First-principles data

crystal  case  theory  remark  saturation coverage (until sites run out or further molecules gain over 0.5 eV less than the first) [molecules per nm²]
Co native oxide surface model: wurtzite CoO(0001), 5.7 OH/nm², all bridging  inhibitor layer of bis(dimethylamino)dimethylsilane (bound by SiMe2(NMe2)2 + H* → SiC4H12N* + C2H7N), 1.40 nm² cell  HSE06-D3(BJ)//r2SCAN+rVV10  r2SCAN+rVV10 missed its lab check on layers' densities and losses; this form may be reached only by further steps  2.8